Computed values

Crystal & Symmetry & Functional & Remark & Energy of mixing from Co3NiCu3 and Ru3NiCu3 in the I4mm structure [meV/atom] \\
\hline
orthorhombic Co$_2$RuNiCu$_3$ & Amm2 & r2SCAN meta-GGA & doubtful & 19.82 \\